First-principles data

calcium ferrite-type Mn2NaO4, double counting: following, bands: pbesol, kelvin: 600 / PBEsol+DMFT at 600 K / magnetic ions' share of the states at the poorer edge of the gap by DMFT, taken as 0 if there is no gap or a wide band sets it: 25 %